DFT results

compound & case & method & remark & interatomic distance between bonded O and Zn atoms [angstrom] & interatomic distance between bonded O and Ga atoms [angstrom] & r(O_surf–B_ads) [angstrom] \\
\hline
amorphous InGaZnO4 with 6.9 OH groups/nm² & surface O atom (bonded to Zn and Ga, and to B of the adsorbate; 0.5 Å below the adsorbate-free surface's top heavy atom) beside reacted B2H6 (split into B2H5 (on O) and H (on Ga)), coverage 0.86 per nm² & r²SCAN+rVV10 & one small patch, and a learned potential made the glass; the surface is metastable, as it has a lower form; other products may be lower & 1.94 & 2.03 & 1.36 \\